Calculated properties

Calculations on the Ga-O pair (Ga_In–O_i) in c-In2O3 (charge +1, spin 1/2, on the In site with 6 O at a mean 2.19 Å, about C1 symmetry, nucleus: In with 6 O at 2.09 to 2.23 Å, 3.17 Å from the atom with the most spin) with PBEsol on HSE06 geometries (remark: the isotropic part lacks core polarization) yield an isotropic ¹¹⁵In hyperfine coupling a of -23.6 MHz and an axial ¹¹⁵In hyperfine coupling b (A∥ = a + 2b) of 0.93 MHz. With PBEsol on HSE06 geometries, we obtain for the O-vacancy pair (O_P–V_In) in indium phosphide (InP) (charge -1, spin 1/2, about Cs symmetry, nucleus: In with 4 P at 2.53 to 2.60 Å, 6.36 Å from the atom with the most spin, mean of 2 alike) (remark: the isotropic part lacks core polarization) an isotropic ¹¹⁵In hyperfine coupling a of 36.3 MHz and an axial ¹¹⁵In hyperfine coupling b (A∥ = a + 2b) of 5.83 MHz. Calculations on a Rh-for-Ga substitution in indium gallium zinc oxide (InGaZnO4) in P2/m (Ga and Zn ordered in rows, charge 0, spin 1, about Cs symmetry, nucleus: In with 6 O at 2.16 to 2.24 Å, 3.67 Å from the atom with the most spin) with PBEsol on HSE06 geometries (remark: the isotropic part lacks core polarization) yield an isotropic ¹¹⁵In hyperfine coupling a of 7.39 MHz and an axial ¹¹⁵In hyperfine coupling b (A∥ = a + 2b) of 0.56 MHz. Calculations on In on Hf's site next to S on O's site in monoclinic HfO2 in P21/c (charge 0, spin 1/2, on the O site with 3 Hf at a mean 2.08 Å, about C1 symmetry, nucleus: In with 5 O at 2.07 to 2.38 Å and 1 S at 2.36 Å, part of the defect, 2.36 Å from the atom with the most spin) with DD-PBE0 on HSE06 geometries (remark: this charge is never the stable one; the isotropic part lacks core polarization) yield an isotropic ¹¹⁵In hyperfine coupling a of 54.8 MHz and an axial ¹¹⁵In hyperfine coupling b (A∥ = a + 2b) of 9.78 MHz. With DD-PBE0 on HSE06 geometries, we obtain for the Ca-In pair (Ca_Ga–In_Ga) in β-Ga2O3 in C2/m (charge 0, spin 1/2, on the Ga site with 6 O at a mean 2.00 Å and the Ga site with 6 O at a mean 2.00 Å, about C1 symmetry, nucleus: In with 6 O at 2.08 to 2.21 Å, part of the defect, 5.03 Å from the atom with the most spin) (remark: the isotropic part lacks core polarization) an isotropic ¹¹⁵In hyperfine coupling a of -2.37 MHz and an axial ¹¹⁵In hyperfine coupling b (A∥ = a + 2b) of 0.23 MHz.